First-principles data

Task: estimate the RPBE at r2SCAN's lattice result for the Cl-Ga pair (Cl_{C}–Ga_{Si}) in 4H-SiC in P6₃mc, No. 186 (4H host, defect with charge 0 and Cs point-group symmetry).
Answer: Cl–Si separation averaged over 2 neighbours of the defect's chlorine atom (96-site supercell, single-k-point sampling) 2.276 Å